Simulation summary

[r2SCAN with half a core hole] amorphous InGaZnO₄ (a-InGaZnO₄), O atom (neighbours Ga at 1.85 Å (which has 4 O), Ga at 1.94 Å (4 O), Zn at 1.96 Å (4 O)), defect-free quenched configuration #5, spectral broadening 1 eV, measured ZnO peak used as the energy calibration standard (remark: such values missed their lab check; a learned potential made the glass): O K-edge XANES onset energy at σ = 0.25 Mb = 532.31 eV, O K-edge XAS centroid (528–548 eV) = 539.20 eV, oxygen K-edge absorption peak energy (1st of 3 peaks) = 535.8 eV, absorption peak position E_peak at the O K edge (peak 2 of 3) = 538.3 eV, hν at O K-edge XAS peak 3 of 3 = 545.4 eV